barium cadmium hydride BaCdH4 (P21/c) by r²SCAN -> volume 14 Å³ per atom
LuNiSn (Pnma) by GGA-PBE -> magnetic moment 0.0 μB per atom
potassium samarium zirconium oxide KSmZrO4 (Pc) by r2SCAN+rVV10 -> density 4.49 g/cm³, energy above competing phases 108 meV/atom
LaZn2Al2 intermetallic (I4/mmm) by GGA-PBE -> density 5.36 g/cm³, energy above competing phases -78 meV/atom, cohesive energy 3.12 eV/atom, states at Fermi level 0.33 per eV per atom